1. rhombohedral CuCdOCl (R3m, No. 160): DFT-r2SCAN calculated density 5.06 g/cm3, E_coh 3.18 eV atom⁻¹
2. triclinic ordered Rb0.5Li0.5BeCl3 (P1, No. 1): DFT-PBE calculated density 2.16 g/cm3, energy above the lowest-energy combination of other phases 2 meV atom⁻¹, E_coh 3.52 eV atom⁻¹